Calculated properties

CuCsSe₄ [P2₁2₁2₁] / r2SCAN+rVV10 / stiffness coefficient c44 6.3 GPa / stiffness coefficient c55 12.2 GPa / stiffness coefficient c66 13.0 GPa
Zn₂AgCl₅ [Cmcm] / HSE06 / calculated smallest direct gap 4.56 eV / calculated electronic band gap Eg with SOC included 4.48 eV
CaCu4Ge2 [R-3m] / r²SCAN / cell volume per atom 16 Å³ per atom
KOs2O6 [P-1] / r²SCAN / shortest Os–O bond length 1.87 angstrom / shortest K–O bond length 2.71 angstrom
Nb₄Fe₂BaO₁₄ [P-1] / r2SCAN+U / average electron effective mass 26.00 m_e
Al₂BaSiS₆ [P1] / r2SCAN shifted to the HSE06 gap / long-wavelength index of refraction 2.18 / electronic part of the relative permittivity (εel) 4.77 / optical constant n at 589 nm 2.26 / birefringence in the long-wavelength limit 0.027 / birefringence at 589 nm 0.031 / Abbe number 23
Ni₈LaCaC₂ [P6/mmm] / r²SCAN / Ca 3d partial density of states at the Fermi level per eV per Ca atom 0.12 / La 5d partial density of states at the Fermi level per eV per La atom 0.22 / La 4f partial density of states at the Fermi level per eV per La atom 0.041 / Ni 3d partial density of states at the Fermi level per eV per Ni atom 0.72 / C 2p partial density of states at the Fermi level per eV per C atom 0.46
Rh₂NiFe₃ [Cmmm] / r²SCAN / mean Fe Bader volume 10.6 Å^3 / mean Ni Bader volume 12.6 Å^3 / mean Rh Bader volume 16.3 Å^3
MgBi₂Te₄ [R-3m] / r2SCAN+rVV10 / average electron effective mass 0.24 m_e
PtNi [I4/mmm] / r²SCAN / real relative permittivity (n² − k²) at 633 nm -19 / ε2 at 633 nm 22
Ni₄Ti₂HfAs₄ [Pm] / r²SCAN / mean Bader effective charge QB of Hf 1.62 e / mean Bader effective charge QB of Ti 1.44 e / mean Bader effective charge QB of Ni -0.20 e / mean Bader effective charge QB of As -0.93 e
Rh₄ErB₄ [P4₂/nmc] / r²SCAN / mean Bader effective charge QB of Er 1.79 e / mean Bader effective charge QB of Rh -0.34 e / mean Bader effective charge QB of B -0.11 e